With scalar-relativistic MP2, we obtain for a pair of neutral Ca and Xe atoms in vacuum (b = 0 trajectory on the lowest electronic state found, as a function of relative translational energy) (remark: not checked against measurements) a minimum internuclear distance at a collision energy of 1 eV of 2.719 Å, a minimum internuclear distance at a collision energy of 3 eV of 2.321 Å, a minimum internuclear distance at a collision energy of 10 eV of 1.924 Å, a minimum internuclear distance at a collision energy of 30 eV of 1.570 Å, a minimum internuclear distance at a collision energy of 100 eV of 1.193 Å and a minimum internuclear distance at a collision energy of 300 eV of 0.883 Å.